With PBEsol+SOC, we obtain for a Ni-on-Cr substitution in Rb2CrH5 [P4/mmm, tetragonal] (substituted fraction x = 1/4) (remark: not the ground state) a cell spin magnetic moment of 9.997 μB, a largest on-site spin moment of 3.037 μB and a highest atom-resolved orbital moment mL in absolute value of 0.018 μB.
Calculations on a Be-on-B substitution in CdB2GeO6 [R-3, rhombohedral] (substituted fraction x = 1/8) with r2SCAN yield a cell spin magnetic moment of 1 μB and a largest on-site spin moment of 0.178 μB.
Calculations on a Rh-on-Ag substitution in chalcopyrite silver gallium ditelluride (substituted fraction x = 1/8) with revPBE0 (remark: doubtful) yield a cell spin magnetic moment of 1.999 μB and a largest on-site spin moment of 1.193 μB.
With r2SCAN, we obtain for Ti substituting for Zn (site 1 of 3) in 6H-ZnS [P63mc] (1 in 18) a cell spin magnetic moment of 2.003 μB and a largest on-site spin moment of 1.531 μB.
With LDA, we obtain for an Ag-on-Si substitution in scheelite-type zirconium orthosilicate (substituted fraction x = 1/4) a cell spin magnetic moment of 1 μB and a largest on-site spin moment of 0.270 μB.
With PBEsol, we obtain for an O-on-F substitution in NaLi2MoF6 [R-3, rhombohedral] (substituted fraction x = 1/24) a cell spin magnetic moment of 11 μB and a largest on-site spin moment of 1.912 μB.
Calculations on a Pb-on-Cu substitution in CuH6N2Br [C2/c, monoclinic] (substituted fraction x = 1/4) with r2SCAN+rVV10 yield a cell spin magnetic moment of 1 μB and a largest on-site spin moment of 0.183 μB.
Calculations on a neutral missing Ru atom in Ti3RuCu2 [P4/mmm, tetragonal] (24-atom host supercell) with r2SCAN (remark: doubtful) yield a cell spin magnetic moment of 7.299 μB.
Calculations on a W-on-In substitution (site 2 of 2) in rhombohedral indium(II) selenide (substituted fraction x = 1/14) with rVV10 (remark: doubtful: the moment doesn't fit the electron count, so bands are partly filled on this k-mesh) yield a cell spin magnetic moment of 1.997 μB and a largest on-site spin moment of 1.040 μB.
With PBEsol+U, we obtain for a neutral missing O atom in BaVAsO6 [P312, trigonal] (27-atom host supercell) a cell spin magnetic moment of 2 μB and a largest on-site spin moment of 0.961 μB.
Calculations on a neutral missing O atom in La2FeAlO6 [R-3, rhombohedral] (40-atom host supercell) with r2SCAN (remark: not the ground state) yield a cell spin magnetic moment of 18 μB and a largest on-site spin moment of 3.881 μB.
Calculations on Se substituting for Br (next to 2 Ca) in Rb2CaBr4 [C2/m] (1 in 20) with WC yield a cell spin magnetic moment of 1 μB and a largest on-site spin moment of 0.835 μB.
Calculations on Si substituting for B (site 1 of 2) in InAl3B2As6 [P1] (1 in 4) with r2SCAN (remark: doubtful) yield a cell spin magnetic moment of 0.167 μB and a largest on-site spin moment of 0.034 μB.
With MS1, we obtain for a neutral Be interstitial in Be2SeTe [P-4m2] (32-atom cell) a cell spin magnetic moment of 0.001 μB and a largest on-site spin moment of 0.000 μB.
Calculations on an As-on-Sn substitution in antifluorite dicalcium stannide (substituted fraction x = 1/8) with TASK (remark: doubtful: the moment doesn't fit the electron count, so bands are partly filled on this k-mesh) yield a cell spin magnetic moment of 0.778 μB and a largest on-site spin moment of 0.015 μB.
Calculations on a Cu-on-Ga substitution in corundum-type gallia (substituted fraction x = 1/16) with r2SCAN yield a cell spin magnetic moment of 2 μB and a largest on-site spin moment of 1.026 μB.